compound	symmetry	case	method	remark	result
a-InGaZnO (In:Ga:Zn = 4:2:3)	-	O atom (bonded to 3 In and 1 Zn at 2.05 to 2.21 Å), sample 1, generated by quenching, no defect introduced	LAK on r2SCAN geometries	such values missed their lab check; a learned potential made the glass	C_Q (e²qQ/h) of ¹⁷O 1.87 MHz
the gas-phase dissociative electron attachment e⁻ + CH3CCl3 → CCl3 + CH3⁻	-	parent molecule: 1,1,1-trichloroethane	r2SCAN-D4//ωB97X-D3(BJ)	not checked against measurements	reaction threshold energy from thermochemistry at 0 K 3.38 eV
AlSb	F-43m	slip by 1/6[11-2] on (111), in the glide set, under 2% tensile biaxial strain in the plane	DFT-r2SCAN	not checked against measurements	unstable stacking fault energy γ_usf with relaxation only normal to the slip plane 1045 mJ/m²; normalized displacement at the GSFE curve maximum, with atoms relaxed only normal to the fault plane 0.5; theoretical shear strength from the maximum slope of the γ-surface slip path, with relaxation only perpendicular to the slip plane 13.38 GPa; generalized stacking fault energy (GSFE) at the end of the slip path, relaxed only normal to the fault plane 39.9 mJ/m²
La3In4Ge	I4/mcm	r2SCAN structure	DFT-PBEsol	-	a-axis ρ₀λ figure of merit in the constant-mean-free-path approximation 29.6 ×10⁻¹⁶ Ω m²; ρλ along the c axis at constant λ 32.0 ×10⁻¹⁶ Ω m²; ρλ product (constant mean free path, from the direction-averaged conductivity) 30.3 ×10⁻¹⁶ Ω m²
an isolated pair of neutral Ar and Y atoms	-	lowest electronic state found, the interaction energy over the bare nuclei's repulsion	scalar-relativistic r2SCAN	not checked against measurements	Coulomb screening function at an internuclear distance of 3.25 Å 2.79e-05; Coulomb screening function at an internuclear distance of 3.5 Å 1.57e-05
1,3-cyclohexadiene on Ru(0001)	-	1.02 nm² cell, chd: 1,3-cyclohexadiene	rev-vdW-DF2	not checked against measurements; a forced packing, past saturation	E_ads per adsorbate at 3.9 nm⁻² (average, negative = bound) -1.22 eV; E_ads per adsorbate at 4.9 nm⁻² (average, negative = bound) -0.36 eV
hydroxylated m-HfO₂(1̄11) slab with 2.3 singly coordinated and 2.3 bridge-bonded OH groups per nm² of surface	-	surface Hf atom (bonded to 6 O, and to N of the adsorbate; 1.5 Å below the adsorbate-free surface's top heavy atom; one of 2 alike) beside intact adsorbed SiH2(NHtBu)2, surface coverage 0.76 nm⁻²	HSE06 ΔSCF on r2SCAN+rVV10 geometries	its lab check passed, but had no case like this; its calibration, in a metal, may not carry over; less sure for a transition metal in a compound	Hf 4f7/2 XPS binding energy referred to the vacuum level of the surface before adsorption and calibrated to a single measured peak 21.26 eV
CNH* -> CN* + H* on δ-Ni₂Si(100) with Ni termination, in the b < a < c setting	-	-	rev-vdW-DF2	this method missed its lab check	activation barrier relative to the adsorbed reactant 0.89 eV